Relaxed structures from a DFT study of Ga on Si's site at the Frank partial of vacancy type in Si (Fd-3m)

They can include metastable forms and reference structures, such as a clean host or a free molecule. Learned potentials proposed many of the starting structures, and made any amorphous part.

The defect in the dipole's cell (GaSi615, charge +1), relaxed in r2SCAN:
616
Lattice="21.269 -20.057 -2.2998 19.0102 20.057 1.6686 0 0 15.3992" pbc="T T T"
Si 34.032 -6.049 -0.579
Si 34.038 -3.653 -0.599
Si 29.578 -3.143 -0.602
Si 36.272 -2.792 -0.609
Si 31.856 -7.051 -0.546
Si 22.996 -13.39 -0.361
Si 23.026 -11.039 -0.367
Si 29.715 -10.6 -0.447
Si 25.256 -10.17 -0.398
Si 25.288 -7.813 -0.402
Si 20.736 -7.305 -0.362
Si 27.48 -6.816 -0.445
Si 20.727 -4.999 -0.36
Si 27.509 -4.444 -0.433
Si 22.928 -4.226 -0.372
Si 18.608 -1.137 -0.376
Si 18.432 -17.279 -0.33
Si 20.708 -16.527 -0.342
Si 20.738 -14.177 -0.338
Si 16.182 -13.324 -0.298
Si 16.197 -10.96 -0.293
Si 18.48 -10.345 -0.329
Si 18.496 -8.027 -0.339
Si 14.022 -6.879 -0.295
Si 14.04 -4.545 -0.333
Si 16.346 -4.17 -0.348
Si 22.753 -1.947 -0.317
Si 24.86 -1.123 -0.262
Si 11.763 -9.71 -0.192
Si 11.732 -7.322 -0.162
Si 24.793 1.148 -0.17
Si 7.361 -6.051 -0.083
Si 7.394 -3.634 -0.042
Si 9.664 -2.885 -0.047
Si 2.814 -0.382 0.047
Si 27.043 1.464 0.003
Si 7.314 0.439 0.13
Si 9.551 -0.349 0.241
Si 30.585 0.387 1.125
Si 30.717 -3.885 1.336
Si 32.895 -2.878 1.327
Si 13.186 -1.367 1.27
Si 32.872 -0.446 1.251
Si 39.69 -0.382 1.312
Si 37.436 0.394 1.294
Si 30.709 -6.321 1.381
Si 15.465 -1.138 1.426
Si 30.593 2.931 1.383
Si 32.872 3.658 1.377
Si 32.915 6.079 1.414
Si 26.37 -13.261 1.537
Si 26.397 -10.886 1.524
Si 28.577 -9.887 1.484
Si 28.609 -7.498 1.477
Si 24.12 -7.163 1.532
Si 24.113 -4.843 1.543
Si 26.306 -3.919 1.512
Si 15.441 1.127 1.527
Si 28.556 7.363 1.489
Si 28.525 9.75 1.52
Si 21.859 -17.289 1.58
Si 24.118 -16.492 1.571
Si 17.314 -14.127 1.619
Si 24.141 -14.13 1.561
Si 19.592 -13.428 1.591
Si 19.62 -11.09 1.591
Si 21.875 -10.327 1.563
Si 15.114 -10.091 1.64
Si 21.892 -7.997 1.558
Si 15.111 -7.746 1.625
Si 17.402 -7.241 1.589
Si 17.424 -4.944 1.577
Si 19.645 -4.228 1.57
Si 12.97 -3.654 1.591
Si 19.624 -1.922 1.557
Si 26.128 -1.644 1.6
Si 21.771 -1.152 1.612
Si 17.55 1.949 1.602
Si 26.268 6.917 1.623
Si 24.082 10.986 1.619
Si 24.096 13.346 1.627
Si 12.84 -10.636 1.716
Si 21.729 1.149 1.68
Si 17.364 4.228 1.677
Si 23.954 4.195 1.655
Si 12.777 4.419 1.737
Si 26.255 4.583 1.661
Si 19.563 5.007 1.666
Si 19.551 7.314 1.675
Si 14.994 7.806 1.714
Si 21.789 8.043 1.654
Si 15.024 10.166 1.718
Si 21.802 10.361 1.651
Si 17.252 11.042 1.688
Si 17.28 13.394 1.688
Si 19.535 14.187 1.666
Si 19.561 16.537 1.675
Si 21.835 17.292 1.665
Si 8.416 -6.992 1.826
Si 10.661 -6.366 1.788
Si 10.665 -3.947 1.836
Si 23.876 1.924 1.771
Si 12.804 6.798 1.754
Si 10.563 10.598 1.773
Si 3.977 -3.55 1.914
Si 6.248 -2.802 1.901
Ga 27.7 0.164 1.942
Si 3.994 2.799 1.946
Si 10.695 3.145 1.932
Si 6.231 3.658 1.935
Si 6.241 6.052 1.909
Si 8.42 7.052 1.877
Si 6.196 -0.389 2.03
Si 3.956 0.407 1.983
Si 10.57 0.679 2.223
Si 29.707 -0.69 3.104
Si 12.613 -0.118 3.138
Si 36.275 -2.793 3.237
Si 36.291 -0.399 3.203
Si 34.041 0.403 3.167
Si 31.858 -7.054 3.301
Si 34.035 -6.053 3.269
Si 34.042 -3.658 3.251
Si 29.582 -3.154 3.276
Si 34.018 2.82 3.283
Si 36.292 3.565 3.269
Si 29.715 -10.6 3.404
Si 27.477 -6.809 3.418
Si 27.5 -4.434 3.432
Si 16.463 -1.901 3.37
Si 14.231 1.584 3.445
Si 29.631 4.004 3.353
Si 29.632 6.418 3.392
Si 31.875 7.033 3.356
Si 18.434 -17.278 3.518
Si 20.709 -16.526 3.508
Si 20.739 -14.176 3.512
Si 22.996 -13.389 3.49
Si 23.027 -11.038 3.484
Si 18.486 -10.339 3.521
Si 25.257 -10.169 3.455
Si 18.503 -8.02 3.511
Si 25.287 -7.811 3.453
Si 20.745 -7.296 3.489
Si 20.741 -4.987 3.491
Si 14.04 -4.545 3.517
Si 16.347 -4.17 3.501
Si 22.948 -4.213 3.48
Si 22.82 -1.928 3.521
Si 18.607 -1.138 3.47
Si 24.959 -1.129 3.547
Si 18.562 1.162 3.528
Si 25.178 7.784 3.549
Si 25.175 10.127 3.536
Si 27.449 10.677 3.464
Si 16.189 -13.318 3.553
Si 16.203 -10.955 3.558
Si 14.023 -6.879 3.556
Si 20.707 1.937 3.588
Si 27.333 3.713 3.604
Si 13.979 3.868 3.637
Si 20.66 4.243 3.585
Si 16.167 4.82 3.611
Si 22.876 4.966 3.579
Si 16.162 7.147 3.63
Si 22.892 7.265 3.576
Si 18.388 7.996 3.605
Si 18.404 10.329 3.608
Si 13.882 10.884 3.648
Si 20.657 11.1 3.581
Si 13.907 13.261 3.641
Si 20.683 13.439 3.586
Si 16.133 14.135 3.616
Si 22.96 14.144 3.561
Si 16.151 16.498 3.612
Si 18.409 17.298 3.602
Si 11.764 -9.708 3.659
Si 11.733 -7.321 3.688
Si 24.971 1.139 3.662
Si 11.667 7.491 3.691
Si 11.703 9.882 3.689
Si 7.36 -6.05 3.767
Si 7.393 -3.633 3.808
Si 9.664 -2.885 3.802
Si 9.549 3.891 3.85
Si 9.561 6.321 3.801
Si 2.815 -0.381 3.896
Si 0.564 0.392 3.874
Si 7.367 2.874 3.863
Si 7.313 0.439 3.98
Si 27.264 1.424 3.985
Si 9.55 -0.348 4.091
Si 30.754 0.38 4.995
Si 13.186 -1.367 5.118
Si 32.978 -0.445 5.091
Si 37.439 0.394 5.139
Si 30.72 -6.333 5.232
Si 30.736 -3.904 5.196
Si 32.913 -2.879 5.178
Si 39.692 -0.381 5.158
Si 30.626 2.929 5.236
Si 32.894 3.664 5.23
Si 28.578 -9.888 5.336
Si 28.614 -7.5 5.332
Si 15.465 -1.138 5.273
Si 32.924 6.084 5.265
Si 28.559 7.365 5.342
Si 21.859 -17.289 5.43
Si 24.118 -16.492 5.421
Si 24.141 -14.13 5.412
Si 19.597 -13.424 5.442
Si 26.37 -13.262 5.387
Si 19.625 -11.085 5.441
Si 26.397 -10.886 5.375
Si 21.879 -10.318 5.413
Si 21.9 -7.986 5.411
Si 17.402 -7.241 5.439
Si 24.127 -7.143 5.386
Si 17.426 -4.943 5.425
Si 24.129 -4.815 5.399
Si 19.647 -4.227 5.418
Si 26.321 -3.865 5.386
Si 12.97 -3.654 5.44
Si 19.64 -1.922 5.392
Si 21.792 -1.154 5.442
Si 15.442 1.127 5.373
Si 17.552 1.95 5.445
Si 28.527 9.751 5.371
Si 17.32 -14.123 5.47
Si 15.113 -10.092 5.491
Si 15.111 -7.748 5.475
Si 26.101 -1.572 5.522
Si 21.762 1.148 5.498
Si 17.365 4.228 5.524
Si 23.961 4.184 5.495
Si 26.254 4.597 5.519
Si 19.564 5.007 5.513
Si 26.269 6.928 5.472
Si 19.551 7.314 5.523
Si 21.788 8.043 5.503
Si 21.802 10.361 5.5
Si 17.251 11.042 5.537
Si 24.082 10.986 5.468
Si 24.096 13.347 5.477
Si 17.28 13.394 5.537
Si 19.535 14.187 5.515
Si 19.562 16.537 5.523
Si 21.835 17.293 5.514
Si 12.839 -10.641 5.566
Si 10.661 -6.365 5.638
Si 23.923 1.907 5.576
Si 12.776 4.42 5.586
Si 12.803 6.798 5.603
Si 14.993 7.806 5.563
Si 15.024 10.166 5.567
Si 10.564 10.596 5.62
Si 8.416 -6.992 5.676
Si 10.665 -3.947 5.685
Si 8.42 7.052 5.727
Si 3.976 -3.549 5.763
Si 6.248 -2.801 5.75
Si 3.955 0.407 5.832
Si 3.994 2.799 5.796
Si 10.695 3.145 5.781
Si 6.23 3.658 5.785
Si 6.241 6.052 5.76
Si 6.196 -0.389 5.88
Si 27.699 0.139 5.947
Si 10.569 0.679 6.072
Si 29.724 -0.679 6.856
Si 12.613 -0.118 6.985
Si 34.087 0.406 7.028
Si 34.039 -6.054 7.121
Si 34.05 -3.659 7.104
Si 29.594 -3.151 7.113
Si 36.282 -2.792 7.089
Si 36.32 -0.398 7.061
Si 34.032 2.822 7.138
Si 36.301 3.569 7.121
Si 31.864 -7.059 7.155
Si 16.471 -1.901 7.213
Si 29.623 3.983 7.201
Si 29.626 6.403 7.242
Si 31.871 7.027 7.206
Si 22.998 -13.387 7.34
Si 23.029 -11.035 7.334
Si 29.716 -10.601 7.255
Si 25.258 -10.164 7.305
Si 25.291 -7.805 7.304
Si 20.74 -7.3 7.339
Si 27.481 -6.802 7.268
Si 20.734 -4.993 7.341
Si 27.513 -4.424 7.287
Si 16.348 -4.169 7.349
Si 22.936 -4.218 7.332
Si 18.618 -1.138 7.308
Si 14.23 1.585 7.291
Si 27.448 10.678 7.314
Si 18.438 -17.277 7.371
Si 20.712 -16.525 7.359
Si 20.742 -14.174 7.362
Si 16.186 -13.321 7.402
Si 16.201 -10.958 7.408
Si 18.483 -10.342 7.371
Si 18.5 -8.023 7.361
Si 14.023 -6.879 7.405
Si 14.041 -4.545 7.366
Si 22.771 -1.938 7.384
Si 24.879 -1.105 7.442
Si 18.577 1.163 7.36
Si 20.727 1.935 7.415
Si 27.32 3.691 7.441
Si 20.66 4.241 7.43
Si 22.877 4.958 7.422
Si 22.893 7.259 7.419
Si 25.177 7.786 7.4
Si 25.174 10.129 7.386
Si 20.657 11.101 7.43
Si 20.682 13.44 7.435
Si 22.959 14.146 7.409
Si 11.762 -9.711 7.508
Si 11.732 -7.323 7.537
Si 13.978 3.869 7.485
Si 16.167 4.821 7.458
Si 16.162 7.148 7.479
Si 11.668 7.491 7.541
Si 18.387 7.997 7.453
Si 11.704 9.881 7.539
Si 18.404 10.329 7.456
Si 13.882 10.883 7.498
Si 13.908 13.26 7.491
Si 16.134 14.135 7.465
Si 16.153 16.498 7.461
Si 18.411 17.299 7.451
Si 7.36 -6.05 7.617
Si 24.846 1.16 7.564
Si 7.393 -3.633 7.658
Si 9.663 -2.884 7.652
Si 2.814 -0.381 7.745
Si 0.564 0.392 7.724
Si 7.367 2.874 7.713
Si 9.55 3.89 7.7
Si 9.561 6.321 7.651
Si 7.312 0.439 7.831
Si 27.118 1.406 7.796
Si 9.551 -0.348 7.942
Si 30.744 0.366 8.817
Si 32.973 -0.431 8.925
Si 30.739 -3.895 9.041
Si 32.916 -2.869 9.025
Si 13.191 -1.367 8.965
Si 39.7 -0.381 9.014
Si 37.454 0.396 8.997
Si 30.722 -6.326 9.08
Si 15.471 -1.138 9.118
Si 30.621 2.911 9.083
Si 32.889 3.659 9.078
Si 32.922 6.079 9.114
Si 26.37 -13.26 9.237
Si 26.398 -10.884 9.224
Si 28.579 -9.885 9.185
Si 28.617 -7.496 9.18
Si 24.125 -7.143 9.235
Si 24.124 -4.815 9.248
Si 26.312 -3.862 9.23
Si 19.616 -1.924 9.248
Si 15.448 1.127 9.213
Si 28.554 7.359 9.191
Si 28.524 9.747 9.22
Si 21.858 -17.289 9.282
Si 24.118 -16.492 9.272
Si 17.318 -14.124 9.319
Si 24.141 -14.129 9.262
Si 19.596 -13.425 9.292
Si 19.623 -11.086 9.291
Si 21.878 -10.319 9.263
Si 15.11 -10.095 9.34
Si 21.898 -7.987 9.26
Si 15.108 -7.75 9.324
Si 17.398 -7.244 9.288
Si 17.421 -4.946 9.275
Si 19.64 -4.229 9.268
Si 12.97 -3.653 9.289
Si 21.758 -1.15 9.305
Si 17.558 1.949 9.281
Si 26.265 6.917 9.318
Si 21.789 8.04 9.347
Si 21.802 10.36 9.347
Si 24.08 10.991 9.316
Si 24.094 13.35 9.326
Si 12.836 -10.644 9.415
Si 26.077 -1.571 9.377
Si 21.7 1.151 9.367
Si 17.364 4.227 9.37
Si 23.946 4.195 9.355
Si 12.778 4.419 9.436
Si 26.248 4.584 9.358
Si 19.562 5.006 9.359
Si 19.551 7.313 9.37
Si 14.995 7.805 9.413
Si 15.025 10.165 9.417
Si 17.252 11.042 9.387
Si 17.28 13.394 9.387
Si 19.535 14.187 9.365
Si 19.562 16.537 9.373
Si 21.835 17.292 9.364
Si 8.416 -6.992 9.525
Si 10.661 -6.366 9.487
Si 10.665 -3.947 9.534
Si 23.837 1.926 9.463
Si 12.805 6.797 9.453
Si 10.566 10.593 9.472
Si 3.975 -3.549 9.614
Si 6.247 -2.801 9.601
Si 3.993 2.799 9.646
Si 10.697 3.144 9.631
Si 6.23 3.658 9.636
Si 6.241 6.051 9.61
Si 8.42 7.051 9.578
Si 6.193 -0.389 9.731
Si 3.951 0.406 9.684
Si 27.68 0.134 9.759
Si 10.575 0.678 9.922
Si 29.712 -0.673 10.673
Si 12.622 -0.116 10.835
Si 36.28 -2.79 10.939
Si 36.311 -0.396 10.911
Si 34.078 0.406 10.874
Si 31.864 -7.057 11.002
Si 34.038 -6.051 10.97
Si 34.048 -3.655 10.951
Si 29.588 -3.143 10.952
Si 34.027 2.821 10.987
Si 36.298 3.569 10.971
Si 29.617 3.977 11.045
Si 29.718 -10.604 11.101
Si 27.479 -6.8 11.114
Si 27.509 -4.421 11.129
Si 16.459 -1.902 11.067
Si 14.244 1.584 11.14
Si 29.623 6.398 11.09
Si 31.867 7.024 11.054
Si 18.431 -17.278 11.222
Si 20.707 -16.527 11.209
Si 20.739 -14.176 11.212
Si 22.996 -13.388 11.19
Si 23.027 -11.036 11.183
Si 18.48 -10.344 11.22
Si 25.257 -10.165 11.153
Si 18.496 -8.026 11.21
Si 25.29 -7.806 11.151
Si 20.736 -7.303 11.188
Si 20.728 -4.997 11.19
Si 14.038 -4.546 11.216
Si 16.344 -4.171 11.199
Si 22.928 -4.221 11.179
Si 22.751 -1.942 11.236
Si 18.602 -1.137 11.165
Si 18.539 1.163 11.219
Si 25.171 7.791 11.241
Si 25.171 10.132 11.232
Si 27.447 10.677 11.162
Si 16.183 -13.323 11.251
Si 16.198 -10.96 11.257
Si 14.02 -6.88 11.254
Si 24.855 -1.111 11.288
Si 20.676 1.939 11.277
Si 27.313 3.687 11.283
Si 13.981 3.868 11.335
Si 20.65 4.245 11.282
Si 16.17 4.818 11.309
Si 22.864 4.97 11.277
Si 16.164 7.146 11.329
Si 22.886 7.268 11.272
Si 18.389 7.994 11.303
Si 18.405 10.327 11.307
Si 13.884 10.883 11.349
Si 20.658 11.099 11.279
Si 13.911 13.259 11.343
Si 20.682 13.438 11.285
Si 16.136 14.134 11.316
Si 22.959 14.145 11.261
Si 16.156 16.498 11.313
Si 18.413 17.299 11.303
Si 11.761 -9.711 11.356
Si 11.731 -7.324 11.387
Si 24.821 1.154 11.409
Si 11.669 7.489 11.391
Si 11.706 9.879 11.39
Si 7.36 -6.051 11.467
Si 7.393 -3.633 11.508
Si 9.664 -2.885 11.502
Si 9.55 3.889 11.549
Si 9.563 6.319 11.5
Si 2.811 -0.382 11.6
Si 0.559 0.392 11.582
Si 27.092 1.399 11.61
Si 7.367 2.873 11.563
Si 7.314 0.439 11.679
Si 9.553 -0.349 11.79
Si 30.718 0.37 12.655
Si 13.189 -1.366 12.818
Si 32.95 -0.43 12.767
Si 30.719 -6.324 12.926
Si 30.73 -3.892 12.883
Si 32.907 -2.868 12.871
Si 39.682 -0.381 12.871
Si 37.426 0.394 12.857
Si 30.612 2.912 12.93
Si 32.881 3.658 12.926
Si 28.579 -9.89 13.03
Si 28.618 -7.503 13.021
Si 15.468 -1.138 12.975
Si 32.918 6.077 12.963
Si 28.551 7.359 13.037
Si 21.858 -17.289 13.13
Si 24.118 -16.492 13.12
Si 24.141 -14.13 13.111
Si 19.592 -13.427 13.141
Si 26.37 -13.262 13.085
Si 19.621 -11.088 13.14
Si 26.398 -10.887 13.072
Si 21.876 -10.322 13.112
Si 21.895 -7.99 13.108
Si 17.397 -7.245 13.138
Si 24.122 -7.146 13.082
Si 17.418 -4.947 13.125
Si 24.121 -4.819 13.094
Si 19.637 -4.231 13.117
Si 26.308 -3.866 13.074
Si 12.97 -3.653 13.139
Si 19.608 -1.925 13.101
Si 15.443 1.128 13.077
Si 28.523 9.747 13.069
Si 17.313 -14.127 13.169
Si 15.109 -10.095 13.189
Si 15.107 -7.75 13.174
Si 26.062 -1.575 13.213
Si 21.749 -1.151 13.158
Si 21.675 1.149 13.211
Si 17.552 1.949 13.151
Si 17.363 4.227 13.225
Si 23.937 4.196 13.201
Si 26.234 4.604 13.186
Si 19.562 5.007 13.216
Si 26.258 6.93 13.158
Si 19.551 7.313 13.225
Si 21.788 8.043 13.204
Si 21.801 10.362 13.2
Si 17.252 11.041 13.238
Si 24.082 10.985 13.168
Si 24.095 13.346 13.177
Si 17.28 13.394 13.238
Si 19.535 14.186 13.216
Si 19.561 16.537 13.225
Si 21.835 17.292 13.215
Si 12.835 -10.642 13.264
Si 10.661 -6.366 13.337
Si 23.805 1.925 13.297
Si 12.779 4.418 13.286
Si 12.805 6.796 13.304
Si 14.995 7.804 13.263
Si 15.025 10.164 13.268
Si 10.567 10.595 13.321
Si 8.416 -6.993 13.375
Si 10.666 -3.947 13.385
Si 8.421 7.05 13.426
Si 3.976 -3.55 13.464
Si 6.248 -2.802 13.45
Si 3.956 0.406 13.533
Si 3.994 2.799 13.496
Si 10.696 3.144 13.481
Si 6.231 3.657 13.485
Si 6.242 6.051 13.458
Si 6.197 -0.389 13.579
Si 27.651 0.142 13.585
Si 10.571 0.679 13.772
Si 29.675 -0.674 14.506
Si 12.614 -0.118 14.687
Si 34.013 0.404 14.741
Si 36.271 -0.398 14.776
Si 34.013 2.821 14.838
Si 36.29 3.565 14.821
Si 16.463 -1.901 14.922
Si 29.606 3.985 14.887
Si 29.621 6.403 14.938
Si 31.866 7.026 14.902
Si 14.232 1.584 14.996
Si 27.448 10.676 15.012
Si 18.559 1.163 15.082
Si 20.703 1.937 15.147
Si 27.296 3.73 15.108
Si 20.656 4.243 15.137
Si 22.871 4.967 15.131
Si 22.89 7.265 15.125
Si 25.177 7.781 15.099
Si 25.174 10.125 15.086
Si 20.658 11.1 15.131
Si 20.683 13.439 15.136
Si 22.959 14.144 15.111
Si 13.979 3.868 15.187
Si 16.168 4.819 15.161
Si 16.163 7.146 15.181
Si 11.668 7.491 15.242
Si 18.388 7.996 15.155
Si 11.703 9.882 15.241
Si 18.405 10.328 15.158
Si 13.882 10.884 15.199
Si 13.907 13.262 15.193
Si 16.133 14.136 15.167
Si 16.152 16.5 15.164
Si 18.409 17.299 15.154
Si 0.563 0.391 15.427
Si 7.368 2.874 15.413
Si 9.55 3.89 15.399
Si 9.562 6.321 15.35
